When the gas-phase dissociative ionization e⁻ + GaCl3(py) → GaCl2(py) + Cl⁺ + 2 e⁻ (py: pyridine) is calculated with r²SCAN-D4//ωB97X-D3(BJ) (remark: not checked against measurements), the 0 K thermochemical limit for the reaction is 17.44 eV.
We ran HSE06 (relaxed in HSE06) on the N dopant at the O site of amorphous In-Ga-O with cation ratio In:Ga = 2:1 (at an O site originally bonded to Ga at 1.86 Å, Ga at 1.94 Å, In at 2.26 Å) (remark: a learned potential made the glass; not checked against measurements, and a related check on crystals missed; one site in one model) and found that its energy of reaction of ½N$_{2}$ with the oxygen vacancy of charge 0 to give a filled site of charge -1 (Fermi level at the bottom of the conduction band, negative if energetically favourable) is -0.43 eV and its energy of reaction of ½N$_{2}$ with the oxygen vacancy of charge +2 to give a filled site of charge -1 (Fermi level at the bottom of the conduction band, negative if energetically favourable) is 1.08 eV.
We ran PBEsol (partly with r²SCAN force constants) + T-matrix and Boltzmann transport on Bi on Zn's site in wurtzite ZnO (P63mc) (charge +1, no free-carrier scattering, averaged over directions) (remark: the same calculation in r2SCAN missed its lab check on dopants that give free carriers; the defect's scattering is probably a little low) and found that its phonon thermal conductivity at room temperature and a defect density of 1 × 10¹⁷ cm⁻³ is 46.2 W/m-K, its lattice thermal conductivity κ$_{L}$ (300 K, 1e18 defects/cm³) is 44.8 W/m-K, its lattice thermal conductivity (LTC) with 1 × 10^19 defects/cm^3 at room temperature is 38.3 W/m-K, its κ$_{L}$ at room temperature with 1 × 10²⁰ defects/cm³ is 23.1 W/m-K and its lattice thermal conductivity (LTC) with 1 × 10^21 defects/cm^3 at room temperature is 7.73 W/m-K.
We ran PBEsol on Ta_4 on β-Mo$_{2}$N-structured tetragonal W$_{2}$N(001), bare surface (lowest heaped or upright form) (remark: the surface is metastable, as it has a lower form) and found that its minimum Ta–Ta distance within the cluster is 2.57 Å, its minimum distance to surface N atoms is 2.11 Å, its q$_{B}$(cluster) is 1.31 e, its net Hirshfeld spin moment of the cluster is 1.5 μB and its cluster–substrate binding energy excluding the relaxation of the detached cluster (positive = bound) is 11.62 eV.